Calculated properties

compound & functional & remark & dissociation energy at 0 K [eV] \\
\hline
gas-phase dissociation W(NtBu)⁺ → W + NtBu⁺ (rearranged) & ωB97M-V//ωB97X-D3(BJ) & not checked against measurements; unsure, as CCSD(T) disagrees; a ground state's spin is unsure & 4.63 \\